First-principles data

[r²SCAN+rVV10 with HSE06 band edges] BiSbTe3 (P2/m), interstitial Si atom (Si_{i}), alloy with ordered site occupancies (remark: a lower state may be missing; a further charge may be stable; this method missed its lab check): highest stable charge = 4 e, lowest stable charge = 0.00 e
[LAK on r²SCAN geometries] amorphous Ga-Zn oxide (Ga:Zn = 5:1), Ga atom (bonded to 4 O; 3.04 Å from the defect) (the lower in coupling of 2 such) at an O vacancy holding two H (charge 0; as two H on metals; the missing O was bonded to 3 Ga; nearest metals Ga at 1.8 Å, Ga at 2.1 Å, Ga at 2.2 Å, Ga at 3.1 Å and Zn at 3.4 Å) (remark: such values missed their lab check; a learned potential made the glass; the sign means little, as η is near 1): quadrupole coupling C_Q of ⁷¹Ga = 9.8 MHz